First-principles data

With AM05, we obtain for Ti8C5 [No. 166] ((0001) biaxial strain, ε = -2.25%) a N(E) within ~0.4 eV of EF of 0.499 states/eV per atom. With LDA, we obtain for InAl5N5As [No. 156] a N(E) within ~0.4 eV of EF of 0.127 states/eV per atom. Calculations on epsilon-AuSn2 ((001) biaxial strain, ε = -0.75%) with PBE yield a N(E) within ~0.4 eV of EF of 0.400 states/eV per atom, a strain energy of 1.000 meV per atom and a mean in-plane stress (negative in compression) of -0.867 GPa. Calculations on RuNiAl2 [Cmmm] with PBEsol yield a N(E) within ~0.4 eV of EF of 0.277 states/eV per atom. Calculations on WZrSi2O8 [No. 6] (same cell size and shape as WGeSi2O8) with PBE yield a N(E) within ~0.4 eV of EF of 0.198 states/eV per atom. Calculations on TiMo2SnSe8 [No. 12] (same cell size and shape as TiMo2SnS8) with optB86b-vdW yield a N(E) within ~0.4 eV of EF of 0.460 states/eV per atom. With PBEsol, we obtain for Al7N4P3 [R3m] a N(E) within ~0.4 eV of EF of 0.111 states/eV per atom. Calculations on ordered Ga1.5In0.5BN3 [No. 156] with vdW-DF-C09 yield a N(E) within ~0.4 eV of EF of 0.343 states/eV per atom. Calculations on Hf2WTiO8 [No. 35] (-1.2% uniaxial deformation along [001]) with optB88-vdW yield a N(E) within ~0.4 eV of EF of 0.352 states/eV per atom, a spin polarisation near the Fermi level of 54.46 % and a maximum site-projected spin moment of 1.023 μ_B. Calculations on Hf2GeNbO8 [No. 25] (same cell size and shape as Hf2ZrNbO8) with PBE+U (remark: doubtful) yield a N(E) within ~0.4 eV of EF of 0.202 states/eV per atom. Calculations on Ni2SnBi [No. 187] with TPSS yield a N(E) within ~0.4 eV of EF of 0.547 states/eV per atom. With rVV10, we obtain for SnCdSSe [No. 123] a N(E) within ~0.4 eV of EF of 0.178 states/eV per atom and a highest Gamma-point phonon wavenumber of the calculated cell of 226.1 1/cm.